{"compound": "non-defective Si-O bond near the interface of a HfO2/SiO2 bilayer on Si(110)", "system": "1.0 Å into the amorphous SiO2 from interface 1, the upper (110) face of Si against SiO2, total charge 0, reaction: among the atoms of Si-O + H2O, a step that breaks O-H and forms O-H, O-Hf and Si-O", "method": "RPBE", "remark": "one path at one site in one model; may include a change elsewhere in the stack; not checked against measurements", "ΔE = E_final − E_initial [eV]": 0.39}
{"compound": "normal Al-O bond in the near-interface region of Al2O3 on As-terminated In0.5Ga0.5As(001)", "system": "1.0 Å into the amorphous Al2O3 from interface 1, the upper As-terminated (001) face of In0.5Ga0.5As against Al2O3, total charge 0, reaction: Al-O + HCl → Al-Cl + H-O", "method": "HISS", "remark": "one path at one site in one model; the bonds that change differ from those named; an end point may not be fully relaxed; the path dips below its start; not checked against measurements", "ΔE = E_final − E_initial [eV]": -0.54}
{"compound": "SiO2 on Si0.75Ge0.25(110) strained to the silicon lattice", "system": "Si dangling bond (backed by three Si, a centre of the Pb family) near the interface, 0.7 Å into the Si0.75Ge0.25 from interface 2, total charge 0, reaction: Si-H + H2O → Si-OH + H2", "method": "HSE06", "remark": "one path at one site in one model; the bonds that change differ from those named; the reactants have a lower arrangement; the products have a lower arrangement; not checked against measurements", "ΔE = E_final − E_initial [eV]": 0.25}